Calculated properties

Q: What does r²SCAN+rVV10 give for the etch step (*Si)3Si• + BCl3(g) → (*Si)3SiCl + BCl2(g) (the dangling bond taking Cl from BCl3) on Si(111), with one H on each top Si atom (1.15 nm² cell)?
A: The change in the cell's outward dipole (at the transition state, from the surface before the step) is -0.32 e Å, the Hirshfeld charge of the reacting Si atom (at the transition state) is 0.08 e, the Hirshfeld charge of the reacting B atom (at the transition state) is 0.07 e, the Hirshfeld charge of the reacting Cl atom (at the transition state) is -0.03 e and the change in the cell's outward dipole (after the step, with any gaseous product gone, from the surface before the step) is -0.13 e Å.

Task: estimate the r²SCAN+rVV10 result for the etch step (*O)SiF3 + HCl(g) + NH3(g) → *OH + NH3(g) + SiClF3(g) (HCl breaking the last Si-O back bond, with NH3 as the proton's relay; once the site has reacted with 2 HF) on amorphous SiO2 with a surface OH density of 4.1 nm⁻² (initial d(Si-F) = 1.56, 1.57, 1.57 Å and d(Si-O) = 1.60 Å at the reacting Si, 1.60 Å bond broken, cell area 1.45 nm²) (remark: one patch of a glass that a learned potential made; one site of one small amorphous model; the saddle covers only a later part of the step; the surface is metastable, as it has a lower form).
Answer: change in the cell's outward dipole (at the transition state, from the surface before the step) 0.33 e Å

Task: estimate the r²SCAN+rVV10 result for the etch step (*Ge)SiCl3 + HCl(g) → *GeH + SiCl4(g) (HCl breaking the last Si-Ge back bond; once the site has reacted with 2 HCl) on Cl/Si0.5Ge0.5(100)-(2×1) at a coverage of one Cl on each dimer atom (initial d(Si-Cl) = 2.03, 2.03, 2.04 Å and d(Si-Ge) = 2.43 Å at the reacting Si, 2.43 Å bond broken, cell area 1.22 nm²) (remark: includes the strain of a crowded layer; may include the relief of strain in an etched pit; one random arrangement of the alloy; other bonds change too).
Answer: change in the cell's outward dipole (after the step, with any gaseous product gone, from the surface before the step) -0.02 e Å